DFT results

Task: estimate the hybrid DFT (HSE06) result for P on In's site next to P on In's site in zinc-blende InP [F-43m] (charge -1, spin 1/2, about C1 symmetry, nucleus: P with 2 P at 2.23 to 2.24 Å, part of the defect and with the most spin) (remark: this charge is never the stable one; the isotropic part lacks core polarization).
Answer: ³¹P HFC A_xx (principal value of smallest magnitude) 441 MHz, intermediate-magnitude principal value of the ³¹P hyperfine tensor 442 MHz and largest-magnitude eigenvalue of A(³¹P) 868 MHz